PBE gives Y3Pd4 [R-3] (at 1 GPa) a volume of 21 Å³/atom. HSE06@PBE predicts that CaRh₂O₄ [Fd3̄m] has a computed smallest direct gap of 3.013 eV. PET-MAD-S 1.6 (machine-learned potential) predicts that Cd₆Se₅Te [Cm] has a bulk modulus of 45 GPa. PBE+U gives LiBaVF₆ [P3̄1c] a largest spin moment on one atom of 1.890 μB. PET-OMAD-S (machine-learned potential) predicts that HfMoN [P3m1] has a lowest optical phonon at the zone centre (negative if imaginary) of 109.0 cm⁻¹. r2SCAN predicts that wurtzite boron nitride (-3% uniaxial deformation along [0001]) has a lowest optical phonon at the zone centre (negative if imaginary) of 489.5 cm⁻¹ and a mean electronic relative permittivity of 4.431. Measurements on unstrained BN (zincblende, F-43m) find an electronic permittivity of 4.5. LDA gives ordered PbSn₂Se₁.₅Te₁.₅ [P2/m] ((001) in-plane biaxial strain of -2.4%) an energy relative to the unstrained cell of 8.405 meV/atom and a mean in-plane stress, positive in tension of -1.851 GPa. MACE-MPA-0 (machine-learned potential) predicts that TaWCN [R3m] has a lowest optical phonon at the zone centre (negative if imaginary) of 45.58 cm⁻¹. PBEsol gives TaSiC₂ [P3m1] a volume of 12 Å³/atom. rev-vdW-DF2 gives 1T-niobium diselenide ((0001) in-plane biaxial strain of -2%) a density of states within about 0.2 eV of the Fermi level of 0.554 states/eV per atom, a mean Fermi velocity of 5.115 10⁵ m/s, an energy relative to the unstrained cell of 8.340 meV/atom and a mean in-plane stress, positive in tension of -3.330 GPa. PBE gives Ti₂CoCu [P4/mmm] ((100) in-plane biaxial strain of +2%) a volume of 14 Å³/atom. LDA predicts that WP [P-6m2] has a density of 12.62 g/cm³, a mean distance to the nearest neighbour of 2.439 Å, a lattice constant a of 3.204 Å, a lattice constant c of 3.181 Å and a mean distance from the P site to its 6 nearest neighbours of 2.439 Å. In experiments on WP (MnP-type, Pnma), the density is 12.3 g/cm³. PBEsol gives KNa₂AsO₄ [I4̄2m] (constrained to the KAg₂AsO₄ lattice) an elastic Debye temperature of 357.9 K. WC gives BiMn2VO7 [Cm] (+2% biaxial strain in the (001) plane) a largest spin moment on one atom of 3.546 μB. HSE06 predicts that K₂CuCl₄ [P4/mmm] (constrained to the K₂PdCl₄ lattice) has a computed band gap of 2.4 eV. PET-OMat-S (machine-learned potential) gives ordered Ga₀.₆Al₀.₄As₀.₆Sb₀.₄ [I4̄m2] (+0.75% uniaxial deformation along [110]) a volume of 26 Å³/atom. HSE03 predicts that Y₂HfTiO₇ [Cm] ((010) in-plane biaxial strain of -1%) has a computed smallest direct gap of 5.736 eV. PBEsol gives Ta2NbP3 [P-62m] (at 4 GPa) a lattice constant a of 6.087 Å, a lattice constant c of 3.205 Å, a density of 8.844 g/cm³, a mean distance to the nearest neighbour of 2.400 Å and a mean distance from the P site to its 5 nearest neighbours of 2.452 Å. r2SCAN predicts that WGeO₄ [Pnna] ((010) in-plane biaxial strain of +1%) has an energy relative to the unstrained cell of 1.223 meV/atom and a mean in-plane stress, positive in tension of 1.774 GPa. PBE predicts that BaCdF₄ [P4/mmm] (remark: doubtful) has a lowest optical phonon at the zone centre (negative if imaginary) of 67.26 cm⁻¹. rigid-ion Morse (force field) gives magnesia ((111) in-plane biaxial strain of -0.8%) an energy relative to the unstrained cell of 1.337 meV/atom and a mean in-plane stress, positive in tension of -2.848 GPa. r2SCAN gives Ag₃Cu₃Sn₂ [Pmm2] ((100) in-plane biaxial strain of +1.5%) a density of states within about 0.2 eV of the Fermi level of 0.267 states/eV per atom and a mean in-plane stress, positive in tension of 1.080 GPa. LDA gives Zr3V2CN4 [R-3m] (on the lattice of Ti3V2CN4) a density of states within about 0.2 eV of the Fermi level of 0.363 states/eV per atom. PBE predicts that ordered CdS₀.₅Se₀.₅ [R3m] ((0001) in-plane biaxial strain of +1%) has a volume of 28 Å³/atom.